DFT results

At the HSE06+D3(BJ) level, ZrPtSe2Te2 (P3m1) (-0.75% uniaxial strain along [11-20]) shows a mean density of states in a window of roughly ±0.2 eV centred on E_F of 0.163 states/eV per atom, an E_strain of 0.473 meV per atom and an axial stress under uniaxial loading (tensile positive) of -0.853 GPa.
At the AM05 level, intermetallic SrLa2Ga3 (P4/mmm) shows a mean density of states in a window of roughly ±0.2 eV centred on E_F of 0.694 states/eV per atom.
At the GGA-PBEsol level, the strontium rhodium phosphide SrRhP (P6_3/mmc) shows a mean density of states in a window of roughly ±0.2 eV centred on E_F of 0.835 states/eV per atom, an isotropic shear modulus μ (Hill approximation) of 32.12 GPa, a Hill-averaged Young's modulus of 86.38 GPa, a single-crystal elastic constant C11 of 174.7 GPa, a single-crystal elastic constant C12 of 123.4 GPa and a single-crystal elastic constant C13 of 47.65 GPa.
According to HSE06, the tantalum titanium silicide TaTiSi (I4/mmm) has a mean density of states in a window of roughly ±0.2 eV centred on E_F of 0.410 states/eV per atom.
According to HISS, Co2Zn2Ge (P-3m1) has a mean density of states in a window of roughly ±0.2 eV centred on E_F of 0.339 states/eV per atom.
At the mBEEF level, intermetallic Nb5Ru (P4/mmm) (+1.6% uniaxial strain along [100]) shows a mean density of states in a window of roughly ±0.2 eV centred on E_F of 0.742 states/eV per atom, an E_strain of 2.412 meV per atom and an axial stress under uniaxial loading (tensile positive) of 2.933 GPa.
According to r²SCAN, Ta2ZrSi2C5 (P3m1) has a mean density of states in a window of roughly ±0.2 eV centred on E_F of 0.299 states/eV per atom.
At the r2SCAN+rVV10 level, the chromium iridium telluride CrIrTe (Cmcm) (+2.4% shear strain between [010] and [001]) shows a mean density of states in a window of roughly ±0.2 eV centred on E_F of 0.357 states/eV per atom.
At the mBEEF level, intermetallic LaAg5 (F-43m) shows a mean density of states in a window of roughly ±0.2 eV centred on E_F of 0.588 states/eV per atom.
According to GGA-PBEsol, intermetallic Mo2IrNi (Pmm2) has a mean density of states in a window of roughly ±0.2 eV centred on E_F of 0.746 states/eV per atom, a ⟨v_F⟩ of 3.968 10⁵ m/s, an isotropic shear modulus μ (Hill approximation) of 143.8 GPa, a Hill-averaged Young's modulus of 372.2 GPa, a free-carrier plasma energy averaged over all directions of 5.427 eV and a (ρλ)_avg over directions of 8.261 10⁻¹⁶ Ω m².
At the HSE06 level, the barium gallium oxide Ba3GaO (Pm-3m) shows a mean density of states in a window of roughly ±0.2 eV centred on E_F of 0.893 states/eV per atom, an isotropic shear modulus μ (Hill approximation) of 15.27 GPa, a Hill-averaged Young's modulus of 39.86 GPa, a single-crystal elastic constant C11 of 50.91 GPa, a single-crystal elastic constant C12 of 25.66 GPa and a single-crystal elastic constant C44 of 17.34 GPa.
According to v2-sregTM, Cu3SbSe4 (P-43m) has a mean density of states in a window of roughly ±0.2 eV centred on E_F of 0.328 states/eV per atom.
At the PBEsol+SOC level, intermetallic TaTi3 (I4/mmm) shows a mean density of states in a window of roughly ±0.2 eV centred on E_F of 1.644 states/eV per atom and a ⟨v_F⟩ of 2.655 10⁵ m/s.
At the MS2 level, intermetallic Sc2RuIn (P4/mmm) (at 1.5 GPa) shows a mean density of states in a window of roughly ±0.2 eV centred on E_F of 0.342 states/eV per atom and a ⟨v_F⟩ of 5.717 10⁵ m/s.
At the AM05 level, intermetallic Rh2FeAl (P4/mmm) shows a mean density of states in a window of roughly ±0.2 eV centred on E_F of 0.748 states/eV per atom, a ⟨v_F⟩ of 2.432 10⁵ m/s, a spin polarization ratio near the Fermi energy of -76.38 % and a highest spin magnetic moment among all atomic sites of 3.171 μB.
According to LDA, intermetallic Ru7Rh (Cmm2) has a mean density of states in a window of roughly ±0.2 eV centred on E_F of 0.831 states/eV per atom.
According to r2SCAN+rVV10, intermetallic NbW2 (Fd-3m) has a mean density of states in a window of roughly ±0.2 eV centred on E_F of 1.003 states/eV per atom.
At the GGA-PBEsol level, the strontium magnesium silicide SrMg2Si2 (I4/mmm) shows a mean density of states in a window of roughly ±0.2 eV centred on E_F of 0.347 states/eV per atom, an isotropic shear modulus μ (Hill approximation) of 37.36 GPa, a Hill-averaged Young's modulus of 91.34 GPa, a single-crystal elastic constant C11 of 104.9 GPa, a single-crystal elastic constant C12 of 22.23 GPa and a single-crystal elastic constant C13 of 33.29 GPa.
At the HISS level, the hafnium titanium vanadium nitride HfTi2VN4 (P3m1) shows a mean density of states in a window of roughly ±0.2 eV centred on E_F of 0.318 states/eV per atom.
According to rVV10, TaPt2S2Se4 (P3m1) has a mean density of states in a window of roughly ±0.2 eV centred on E_F of 0.305 states/eV per atom, an isotropic shear modulus μ (Hill approximation) of 24.71 GPa, a Hill-averaged Young's modulus of 62.60 GPa, a single-crystal elastic constant C11 of 135.9 GPa, a single-crystal elastic constant C12 of 42.81 GPa and a single-crystal elastic constant C13 of 25.30 GPa.
At the r2SCAN+D3(BJ)+SOC level, HfNb2CN2 (I4mm) shows a mean density of states in a window of roughly ±0.2 eV centred on E_F of 0.281 states/eV per atom.
According to r2SCAN+D3(BJ), VSnS2Se2 (Pm) (at 6 GPa) has a mean density of states in a window of roughly ±0.2 eV centred on E_F of 0.486 states/eV per atom, a spin polarization ratio near the Fermi energy of 63.39 % and a highest spin magnetic moment among all atomic sites of 1.324 μB.
At the HISS level, intermetallic FeGa2Al6 (P-62m) shows a mean density of states in a window of roughly ±0.2 eV centred on E_F of 0.231 states/eV per atom, a spin polarization ratio near the Fermi energy of 5.37 % and a highest spin magnetic moment among all atomic sites of 1.734 μB.
According to MS-PBEl, cobalt monotelluride (CoTe) (P6_3/mmc) (on the lattice of CrTe) has a mean density of states in a window of roughly ±0.2 eV centred on E_F of 0.923 states/eV per atom, a ⟨v_F⟩ of 3.277 10⁵ m/s, a spin polarization ratio near the Fermi energy of -13.30 % and a highest spin magnetic moment among all atomic sites of 1.655 μB.